DFT results

| Crystal | Space group | Case | Theory | Remark | Minimum swap energy ΔE_swap over pairs of unlike atoms [eV] |
|---|---|---|---|---|---|
| ScPt7 | Fm-3m | elements: metals | r2SCAN meta-GGA | - | 0.10 |
| ThFe2Ga2C | P4/mmm | elements: metals | r2SCAN meta-GGA | - | 2.18 |
| LaCuTeS | P21/c | elements: metals | r2SCAN+rVV10 | another defect is cheaper | 4.45 |
| Cu2HgSiSe3S | Cm | - | r2SCAN meta-GGA | - | 0.35 |
| YFe2Si2 | I4/mmm | elements: metals | r2SCAN meta-GGA | - | 2.37 |
| LaGa2 | P6/mmm | elements: metals | r2SCAN meta-GGA | another defect is cheaper | 4.51 |
| Cr2Ti2O7 | P21/c | - | r2SCAN+U | - | -1.03 |
| Cu2HgIn2S5 | Cm | - | r2SCAN meta-GGA | - | 0.07 |
| Ga2Hf5N3 | R-3m | - | r2SCAN meta-GGA | - | 3.76 |
| KTmZrSe4 | P-1 | - | r2SCAN+rVV10 | - | 0.09 |
| In8W7Se15S7 | P3 | - | r2SCAN meta-GGA | - | 8.74 |
| Al3SbP2 | Cc | - | r2SCAN+rVV10 | - | 3.40 |
| BaHfTe3 | Pnma | elements: metals | r2SCAN+rVV10 | - | 3.35 |
| Fe3As | Cmcm | elements: metals | r2SCAN meta-GGA | - | 1.50 |
| CuInTiS3 | Cmcm | elements: metals | r2SCAN meta-GGA | - | 1.29 |
| Lu3Ni25 | P3m1 | elements: metals | r2SCAN meta-GGA | - | 0.42 |
| SrMg4Ge3 | P4/mmm | elements: metals | r2SCAN meta-GGA | - | 2.78 |
| KCuZrSe3 | Cmcm | elements: metals | DFT (PBEsol) | - | 1.91 |
| ordered Sb2Te0.5Se2.5 | P21/c | elements: metals | r2SCAN+rVV10 | - | 1.41 |
| Fe5Co6Ga | Immm | - | r2SCAN meta-GGA | - | -0.06 |
| LiSiB | P63mc | - | r2SCAN meta-GGA | - | 1.51 |
| NaTaTe2 | P31m | - | r2SCAN+rVV10 | - | 3.56 |
| FeSi-type RuSi | P213 | elements: metals | r2SCAN meta-GGA | - | 2.71 |
| ScPd7 | I4/mmm | - | r2SCAN meta-GGA | - | 0.36 |
| SrAl2C2 | Amm2 | - | r2SCAN meta-GGA | - | 6.20 |
| MgMoN2 | P63/mmc | elements: metals | r2SCAN meta-GGA | - | 5.75 |
| RbAgZrTe2S | P21/m | elements: metals | r2SCAN meta-GGA | another defect is cheaper | 1.77 |
| LiBaPdAlS4 | I-4 | elements: metals | HSE06 hybrid DFT | - | 0.39 |
| Sc12Co6Sn | Im-3 | elements: metals | r2SCAN meta-GGA | another defect is cheaper | 2.56 |
| Fe3Ir5 | Cmmm | - | r2SCAN meta-GGA | - | -0.13 |
| RbAgIn2O4 | P63/mmc | - | r2SCAN meta-GGA | - | 1.39 |
| Tl2CdO2 | R-3m | elements: metals | r2SCAN meta-GGA | - | 1.79 |